DFT results

r2SCAN meta-GGA gives Rh2Hf (#62) an absorption cross section per unit volume of a small sphere in water from 400 to 700 nm of 12 μm²/μm³ and an absorption cross section per unit volume of a small sphere in water from 700 to 1350 nm of 4.1 μm²/μm³.